## m-HfO2, N–Sr defect pair (N_O–Sr_Hf)
HSE06 hybrid DFT results
complex binding energy (EF at midgap, positive if bound): -0.82 eV
complex binding energy (EF at the CBM, positive if bound): -0.82 eV